tetragonal TmTe$_2$ (thulium telluride) in P4/nmm by r2SCAN+rVV10 -> states at Fermi level with spin-orbit coupling 0.15 per eV per atom